According to GGA-PBEsol, barium copper cadmium telluride (Ba2Cu2Cd2Te5) (C2/m, No. 12) has a hole effective mass (harmonic mean over directions) of 0.240 m_e, a G_Hill of 16.43 GPa, a modulus of elasticity (Hill average) of 42.18 GPa, a Poisson's ratio from the Hill-averaged bulk and shear moduli of 0.284 and a longitudinal sound velocity vl (polycrystalline) of 2.935 km/s. At the r2SCAN+D3(BJ) level, C6H9N3Se2 (P21) shows a hole effective mass (harmonic mean over directions) of 3.136 m_e.